Calculated properties

InAl₄PAs₄ (Cm, No. 8), (010) surface plane, 8.1 Å film by PBEsol => CBM depth below vacuum 4.25 eV